DFT results

1. orthorhombic BaFePtP₂ (No. 22), uniaxial strain ∥ [110]: -3%: PBEsol longest distance from Ba to its first shell of neighbours 4.448 Å, mean transverse strain 0.285 %
2. monoclinic Ba₂BiTaO₆ (No. 12), +1.5% biaxial strain parallel to (010): HSE06 longest distance from Ba to its first shell of neighbours 2.876 Å, strain normal to the (010) plane -1.236 %